- amorphous Al2O3 with 7.2 OH per nm², C atom (in a molecule with no bond to the surface; bonded to 3 H and C; one of 4 alike) of intact adsorbed SiH3(NiPr2), coverage 0.90 per nm²: r2SCAN ΔSCF on r2SCAN+rVV10 geometries (remark: its lab check passed, but had no case like this; one small patch, and a learned potential made the glass; the surface is metastable, as it has a lower form) C 1s core ionization energy (relative to the vacuum level of the surface with no adsorbate, calibrated using one experimental peak) 290.09 eV
- clean TiN(100), C atom (in CH3; bonded to 3 H, and to Ti of the surface) of the adsorbed product of the step AlMe2(OiPr) → AlMe(OiPr)* + Me*, adsorbed at an areal density of 0.86/nm²: PBEsol ΔSCF on r2SCAN+rVV10 geometries (remark: its lab check passed, but had no case like this; the program warned about the relaxation's electronic state; the product may have lower forms; the hole is probably overscreened in this small cell) C 1s core-level binding energy relative to EF (calibrated against one experimental peak) 283.18 eV
- bare anatase TiO2(101), C atom (bonded to H and 3 F) of intact adsorbed CHF3, coverage 0.86 per nm²: r2SCAN ΔSCF on r2SCAN+rVV10 geometries (remark: its lab check passed, but had no case like this) C 1s core ionization energy (relative to the vacuum level of the surface with no adsorbate, calibrated using one experimental peak) 297.79 eV
- clean monoclinic HfO2(001) surface, C atom (bonded to F and 2 C, and to Hf of the surface) of intact adsorbed hexafluorobutadiene, adsorbed at an areal density of 0.95/nm²: HSE06 ΔSCF on r2SCAN+rVV10 geometries (remark: its lab check passed, but had no case like this; the surface is metastable, as it has a lower form; at best metastable, as a reacted form is lower; a bond of the surface opens) C 1s core ionization energy (relative to the vacuum level of the surface with no adsorbate, calibrated using one experimental peak) 292.07 eV
- hydroxylated β-Ga2O3(010) surface with 5.8 terminal and 5.8 bridging OH groups per nm², C atom (in C2F3O2; bonded to 3 F and C) of the adsorbed product of the step OH* + CF3COOH → O2CCF3* + H2O, adsorbed at an areal density of 0.73/nm²: HSE06 ΔSCF on r2SCAN+rVV10 geometries (remark: its lab check passed, but had no case like this; the product may have lower forms) C 1s core ionization energy (relative to the vacuum level of the surface with no adsorbate, calibrated using one experimental peak) 298.00 eV
- uncovered (110) face of molybdenum, C atom (in CH3; bonded to 3 H, and to 3 Mo of the surface) of reacted SiMe3F (split into C2H6FSi (on Mo) and CH3 (on Mo)), adsorbed at an areal density of 0.89/nm²: RPBE ΔSCF on r2SCAN+rVV10 geometries (remark: its lab check passed, but had no case like this; other products may be lower) C 1s core-level binding energy relative to EF (calibrated against one experimental peak) 284.22 eV
- (2×1)-reconstructed bare diamond(100) surface with unbuckled dimers, surface C atom (bonded to 3 C, and to C of the adsorbate; 0.2 Å above the adsorbate-free surface's top heavy atom; one of 2 alike) beside reacted AlMe2Cl (split into CH2AlCl (on C), CH3 (on C) and H (on C)), adsorbed at an areal density of 0.99/nm²: r2SCAN ΔSCF on r2SCAN+rVV10 geometries (remark: its lab check passed, but had no case like this; other products may be lower) C 1s core ionization energy (relative to the vacuum level of the surface with no adsorbate, calibrated using one experimental peak) 290.61 eV, ΔEB(C 1s) relative to the substrate line -0.34 eV, initial-state contribution to the substrate-referenced carbon 1s binding-energy shift -0.32 eV, C 1s XPS shift due to final-state effects, measured from the substrate's own peak -0.02 eV
- clean RuAl(110), C atom (bonded to H and 2 C, and to Ru of the surface; one of 4 alike) of intact adsorbed phenol, adsorbed at an areal density of 1.00/nm²: RPBE ΔSCF on r2SCAN+rVV10 geometries (remark: its lab check passed, but had no case like this) C 1s core-level binding energy relative to EF (calibrated against one experimental peak) 284.27 eV
- bare AlN(10-10), C atom (in C4F3; bonded to F and 2 C) of reacted hexafluorobutadiene (split into 3 × F (on Al) and C4F3 (on Al and N)), coverage 1.08 per nm²: HSE06 ΔSCF on r2SCAN+rVV10 geometries (remark: its lab check passed, but had no case like this; other products may be lower) C 1s core ionization energy (relative to the vacuum level of the surface with no adsorbate, calibrated using one experimental peak) 291.23 eV
- uncovered (111) face of rhodium, C atom (bonded to H and 2 C, and to Rh of the surface; one of 4 alike) of intact adsorbed CpH, adsorbed at an areal density of 1.01/nm²: r2SCAN ΔSCF on r2SCAN+rVV10 geometries (remark: its lab check passed, but had no case like this) C 1s core-level binding energy relative to EF (calibrated against one experimental peak) 283.70 eV
- α-cristobalite SiO2(101) with 4.9 single silanols per nm², C atom (in C2H6OSSb; bonded to 3 H and C) of the adsorbed product of the step O-Sb(OEt)2* + H2S → O-Sb(OEt)(SH)* + EtOH (earlier: Sb(OEt)3 binds at O-H and loses OEt as EtOH), coverage 0.61 per nm²: HSE06 ΔSCF on r2SCAN+rVV10 geometries (remark: its lab check passed, but had no case like this; the product may have lower forms; less sure, as electrons probably drifted into a level that the hole pulls down) C 1s core ionization energy (relative to the vacuum level of the surface with no adsorbate, calibrated using one experimental peak) 290.30 eV
- clean GaN(10-10), C atom (bonded to O and Co) of intact adsorbed CoCp(CO)2, adsorbed at an areal density of 1.01/nm²: HSE06 ΔSCF on r2SCAN+rVV10 geometries (remark: its lab check passed, but had no case like this; less sure, as electrons probably drifted into a level that the hole pulls down) C 1s core ionization energy (relative to the vacuum level of the surface with no adsorbate, calibrated using one experimental peak) 292.39 eV
- uncovered (111) face of copper, C atom (bonded to 3 H and C) of intact adsorbed HexSH, adsorbed at an areal density of 0.67/nm²: RPBE ΔSCF on r2SCAN+rVV10 geometries (remark: its lab check passed, but had no case like this) C 1s core-level binding energy relative to EF (calibrated against one experimental peak) 284.49 eV
- hydroxylated monoclinic ZrO2(001), with 7.5 bridging OH per nm², C atom (in C4H10AlO; bonded to H, O and 2 C) of the adsorbed product of the step O-H* + AlMe2(OiPr) → O-AlMe(OiPr)* + CH4, coverage 0.93 per nm²: r2SCAN ΔSCF on r2SCAN+rVV10 geometries (remark: its lab check passed, but had no case like this; the product may have lower forms) C 1s core ionization energy (relative to the vacuum level of the surface with no adsorbate, calibrated using one experimental peak) 290.96 eV
- Si3N4(0001) (β phase, OH: 6.0 nm⁻², NH: 6.0 nm⁻²), C atom (bonded to 3 H and Al; one of 2 alike) of intact adsorbed AlMe2(OiPr), adsorbed at an areal density of 0.67/nm²: PBEsol ΔSCF on r2SCAN+rVV10 geometries (remark: its lab check passed, but had no case like this; the surface is metastable, as it has a lower form) C 1s core ionization energy (relative to the vacuum level of the surface with no adsorbate, calibrated using one experimental peak) 288.52 eV
- hydroxylated wurtzite ZnO(0001), with 5.6 bridging OH per nm², C atom (in C4H12InN2; bonded to 3 H and N; C-N 1.44 Å; one of 2 alike) of the adsorbed product of the step O-H* + In(NMe2)3 → O-In(NMe2)2* + HNMe2, coverage 0.92 per nm²: r2SCAN ΔSCF on r2SCAN+rVV10 geometries (remark: its lab check passed, but had no case like this; the slab has an unscreened polarization field; the slab's own field lowers the top's lines by roughly 0.2 eV against the substrate's; the product may have lower forms) C 1s core ionization energy (relative to the vacuum level of the surface with no adsorbate, calibrated using one experimental peak) 288.42 eV
- clean Cu2O(111), C atom (in C11H19O2; bonded to 3 H and C; one of 6 alike) of reacted 2,2,6,6-tetramethyl-3,5-heptanedione (enol) (split into C11H19O2 (on Cu) and H (on O)), adsorbed at an areal density of 0.81/nm²: HSE06 ΔSCF on r2SCAN+rVV10 geometries (remark: its lab check passed, but had no case like this; another termination may be more stable; the surface is metastable, as it has a lower form; includes a rearrangement of the slab; other products may be lower) C 1s core ionization energy (relative to the vacuum level of the surface with no adsorbate, calibrated using one experimental peak) 289.81 eV
- TaN(100) (cubic, clean, distorted), C atom (bonded to N and 5 Ta of the surface) of reacted CF2 (split into C (on N and Ta) and 2 × F (on Ta)), adsorbed at an areal density of 0.65/nm²: PBEsol ΔSCF on r2SCAN+rVV10 geometries (remark: its lab check passed, but had no case like this; the thin slab distorts; the surface is metastable, as it has a lower form; the slab is probably too thin, so it may be 0.4 eV off; other products may be lower) C 1s core-level binding energy relative to EF (calibrated against one experimental peak) 284.36 eV
- uncovered (0001) face of titanium, C atom (in C2H5S; bonded to 2 H, C and S) of reacted EtSH (split into C2H5S (on Ti) and H (on Ti)), adsorbed at an areal density of 0.84/nm²: RPBE ΔSCF on r2SCAN+rVV10 geometries (remark: its lab check passed, but had no case like this; other products may be lower) C 1s core-level binding energy relative to EF (calibrated against one experimental peak) 285.04 eV
- uncovered (0001) face of ruthenium, C atom (bonded to H and 2 C, and to Ru of the surface; one of 4 alike) of intact adsorbed RuCp2, adsorbed at an areal density of 0.99/nm²: r2SCAN ΔSCF on r2SCAN+rVV10 geometries (remark: its lab check passed, but had no case like this; partly dissociated, with a bond stretched by over 18%) C 1s core-level binding energy relative to EF (calibrated against one experimental peak) 284.11 eV
- uncovered (111) face of aluminum, C atom (in C2H6N; bonded to 3 H and N; one of 2 alike) of reacted Sn(NMe2)4 (split into C6H18N3Sn (on Al) and C2H6N (on Al)), adsorbed at an areal density of 0.91/nm²: PBEsol ΔSCF on r2SCAN+rVV10 geometries (remark: its lab check passed, but had no case like this; other products may be lower) C 1s core-level binding energy relative to EF (calibrated against one experimental peak) 285.42 eV
- bare Ge(100) p(2×2) surface with tilted dimers, C atom (bonded to 3 C and Ru) of intact adsorbed Ru(EtCp)2, adsorbed at an areal density of 0.78/nm²: r2SCAN ΔSCF on r2SCAN+rVV10 geometries (remark: its lab check passed, but had no case like this; partly dissociated, with a bond stretched by over 18%; less sure, as electrons probably drifted into a level that the hole pulls down) C 1s core ionization energy (relative to the vacuum level of the surface with no adsorbate, calibrated using one experimental peak) 290.04 eV
- uncovered (0001) face of cobalt, C atom (bonded to H and 2 C; one of 5 alike) of intact adsorbed MgCp2, adsorbed at an areal density of 1.19/nm²: PBEsol ΔSCF on r2SCAN+rVV10 geometries (remark: its lab check passed, but had no case like this; partly dissociated, with a bond stretched by over 18%; at best metastable, as a reacted form is lower) C 1s core-level binding energy relative to EF (calibrated against one experimental peak) 284.21 eV
- bare (001) surface of C54-TiSi2, C atom (bonded to O and Co; one of 2 alike) of intact adsorbed dicobalt hexacarbonyl tert-butylacetylene, adsorbed at an areal density of 0.64/nm²: RPBE ΔSCF on r2SCAN+rVV10 geometries (remark: its lab check passed, but had no case like this; the thin slab distorts; the surface is metastable, as it has a lower form; partly dissociated, with a bond stretched by over 18%) C 1s core-level binding energy relative to EF (calibrated against one experimental peak) 285.95 eV